Simulation summary

BaAlInPo$_4$ in P4$_2$22 / HSE06 / calculated band gap: 1.2 eV
Fe2P-type Pt$_2$Ge in P$\bar{6}$2m / HSE06 / calculated band gap: 0.0 eV
Li2YScTe4 in Imma / MN12-SX / calculated band gap: 1.7 eV
Fe$_2$Ir$_3$ in C2/m, parallel spin alignment / r2SCAN / calculated band gap: 0.0 eV
Ba$_4$Zn$_6$TlCdSn$_8$ in I$\bar{4}$2m / HSE06 / calculated band gap: 0.0 eV
Sc$_2$InTe in P6$_3$/mmc, in the unit cell of Sc$_2$InSe / r2SCAN / calculated band gap: 0.0 eV
Sn$_4$TeS$_7$ in P3m1, +1.5% biaxial strain parallel to (0001) / GW (G0W0@r2SCAN) / calculated band gap: 1.7 eV
Ti$_4$NbMoNi$_2$ in P4/mmm / PBEsol / calculated band gap: 0.0 eV